First-principles data

orthorhombic MgN₅Ti₄ (Immm), (010) facet, 8.4 Å thick layer | DFT-HSE06 | workfunction 2.6 eV
spinel CdIn₂O₄ | DFT-HSE06 | longitudinal sound speed in the polycrystalline material 5.591 km/s | polycrystalline shear wave velocity 2.732 km/s | Debye temperature (elastic) 380.3 K
tetragonal Mg₂PRu₂ (P4/mbm) | r2SCAN+SOC | V/N 16 Å³ per atom
AuCu₂In₄, slab model of the (100) surface, slab thickness of about 11 Å, indexed in the ordered cell, In atoms nearest the surface replaced with Sn | optB88-vdW | workfunction 4.5 eV
monoclinic Ge₇Sn (C2/m), V_{Ge}⁰ (site 1 of 5), 32-atom supercell, Ge-rich conditions | DFT-HSE06 (remark: doubtful: it includes the strain energy of another functional's geometry) | formation energy 2.5 eV
tetragonal F₅MnRb₂ (P4/mmm), Ge_{Mn}, 1 of 4 replaced | DFT-PBEsol (remark: doubtful: the moment doesn't fit the electron count, so bands are partly filled on this k-mesh) | cell spin magnetic moment 4.447 μB | largest local spin magnetic moment μ_spin 3.828 μB
BrLuO, Te_{Br} in a sheet, dopant: Te, 12.5% | WC (remark: doubtful: the moment doesn't fit the electron count, so bands are partly filled on this k-mesh) | cell spin magnetic moment 0.778 μB | largest local spin magnetic moment μ_spin 0.255 μB
Ir3Al4 (C2/m) | DFT-r2SCAN | cell length a 7.297 Å | unit-cell edge length b 4.213 Å | lattice constant c 7.173 Å | mass per unit volume 10.96 g/cc | average nearest-neighbour interatomic distance 2.515 Å | avg. distance from Ir to its 11 NNs 2.682 Å
rhombohedral Te₈Ti₃Zr (R3̄m), freestanding sheet, 1 monolayer | DFT-r2SCAN (remark: doubtful: it includes the strain energy of another functional's geometry) | formation enthalpy -0.9 eV atom⁻¹
orthorhombic InN₃ScY (Pmmn), (010) facet, 9.4 Å thick layer | HISS | calculated direct gap Eg,dir 3.135 eV
GeSeTe (I212121) | DFT-HSE06 | calculated Eg 1.0 eV
tetragonal AgNa₂O₄P (I4̄2m), Na_{Ag}⁰, 32-atom simulation cell, with respect to the elemental phases | MS2 (remark: doubtful: it includes the strain energy of another functional's geometry) | formation energy -3.1 eV